Calculated properties

| Crystal | Symmetry | Theory | Result |
|---|---|---|---|
| C3H9Li2NO7S | P-1 | r2SCAN+rVV10 | average Li Bader charge 0.90 e; average C Bader charge 0.67 e; average O Bader charge -1.40 e; average N Bader charge -1.14 e; average H Bader charge 0.34 e; average S Bader charge 4.08 e |
| HoPt | Pnma | r2SCAN | lightness (L*) 72; colour parameter a* 3; CIELAB b* (+ yellow, − blue) -4; C* value in CIELAB color space 6 |